HSE06+D3 predicts that ReTe₂ [P1̄, triclinic] has a mean atomic volume of 25.3 Å3/atom. HSE06 gives a β-NaFeO2-type InLiS₂(100) slab (d_slab = 3.4 Å) an E_vac − E_CBM of 3.29 eV.